DFT results

SiHCl3 adsorbed on Si-terminated CoSi2(111) precovered with 5.4 Co per nm², 1.12 nm² cell; optB88-vdW//rev-vdW-DF2 (remark: the same calculation in rev-vdW-DF2 missed its lab check on clean surfaces; it may split as it lands; it binds differently on the clean surface); ΔE$_{ads}$ relative to the clean surface (positive = weaker adsorption): -0.52 eV